DFT results

Task: estimate the RPA@r2SCAN result for PoSe (space group P4/mmm, no. 123) (remark: doubtful: the cell and its end members may not have kept one structure).
Answer: mixing energy relative to Po and Se in the Pm-3m structure -55.35 meV/atom